{"formula": "reaction Ru(Cp)* → Ru* + (Cp)* on Ru(10-11)", "xc": "RPBE//rev-vdW-DF2", "remark": "the saddle has no imaginary mode on a rigid slab; the barrier may be too low, as DFT didn't follow the whole path; DFT didn't follow the whole path", "activation barrier from the adsorbed reactant [eV]": 1.37}
{"formula": "H-transfer step from adsorbed CH3CH(CH3)O to the Mo(110) surface, CH3CH(CH3)O* → CH3C(CH3)O* + H*", "xc": "optB88-vdW//rev-vdW-DF2", "remark": "the same calculation in rev-vdW-DF2 missed its lab check", "activation barrier from the adsorbed reactant [eV]": 0.90}
{"formula": "the reaction CH2* → CH* + H* on Si-terminated hexagonal MoSi2(10-11)", "xc": "RPBE//rev-vdW-DF2", "activation barrier from the adsorbed reactant [eV]": 0.96}
{"formula": "reaction Ru(chd)(CO)3* → Ru(chd)(CO)2* + CO* on Ru/Si-terminated CsCl-type RuSi(110) precovered with 12.9 Si per nm²", "case": "1.7 nm² cell, chd: 1,3-cyclohexadiene", "xc": "r2SCAN+rVV10//rev-vdW-DF2", "remark": "the same calculation in rev-vdW-DF2 missed its lab check on clean surfaces' barriers", "activation barrier from the adsorbed reactant [eV]": 0.83, "energy of the transition state relative to the gas-phase reactant [eV]": 0.06}